Calculations on Pm-3m TbMg(110) on R-3c Ga2O3(01-12) with r2SCAN+rVV10 (remark: this method failed a lab check: work of separation) yield an interfacial work of separation of 2.68 J/m^2.